compound & symmetry & case & method & remark & result \\
\hline
Mo(CO)3⁻ + NH3⁺ ion-pair channel of gas-phase Mo(CO)3(NH3) under electron impact & - & - & ωB97M-V//ωB97X-D3(BJ) & not checked against measurements & thermochemical threshold energy at 0 K 10.29 eV \\
bare Ru(0001) & - & reaction Ru(tmm)(CO)3 → Ru(tmm)(CO)2* + CO* (Ru(tmm)(CO)3 = tricarbonyl(trimethylenemethane)ruthenium) at a full inhibitor layer of 3-hexyne (bound by hexyne → C6H9* + ½ H2; 3.2 per nm²), 1.57 nm² cell, gas at 10 Pa & transition-state theory on optB88-vdW//r²SCAN+rVV10 & not checked against measurements; with estimated vibrations & log10 of the net rate per site in s⁻¹, ignoring competing reactions (150 °C) -17.7; log10 of the net rate per site in s⁻¹, ignoring competing reactions (250 °C) -14.6; log10 of the net rate per site in s⁻¹, ignoring competing reactions (350 °C) -12.4 \\
wurtzite Al0.75Sc0.25N with Zn on 8.33% of the cation sites and Ti on 8.33% of the cation sites & - & stress-free, one quasi-random Al28Sc12Ti4Zn4N48 cell & HSE06 & the same calculation in r2SCAN+rVV10 missed its lab check & optical permittivity perpendicular to c 4.99; optical permittivity along c 5.29 \\
RuAl & Pm-3m & step running parallel to [010] on Al-terminated (100) terraces, stepped (401) surface, 11.9 Å terraces separated by unreconstructed monolayer-high steps, edge termination favored by PBEsol at the middle of the chemical potential range, least coordinated site Al with 6 neighbors, 0.5 Al atoms per period above the bulk-plus-terrace count, mean value for Al atoms having 9 neighbors in a 3.09 Å radius & PBEsol & - & outward displacement from the bulk site (normal to the vicinal surface) -0.17 Å; mean change in its bond lengths from the bulk -2.5 % \\